First-principles data

Formula & Space group & Case & Theory & Remark & Principal ⁷⁷Se hyperfine coupling constant (smallest in magnitude) [MHz] & Principal value of A(⁷⁷Se) of intermediate magnitude [MHz] & Largest-magnitude principal value of the ⁷⁷Se hyperfine tensor [MHz] \\
\hline
InGaZnO4 & P2/m, monoclinic & Se dopant on an O site, Ga and Zn ordered in rows, charge +3, spin 1/2, on the O site with 1 Ga and 3 In at a mean 2.15 Å, about C1 symmetry, nucleus: Se with 1 O at 1.84 Å, 2 In at 2.50 to 2.89 Å and 1 Ga at 2.63 Å, part of the defect and with the most spin & DFT-HSE06 & this charge is never the stable one; the isotropic part lacks core polarization; in a test radical the isotropic part was over 25% off the all-electron value & 497 & 506 & 1255 \\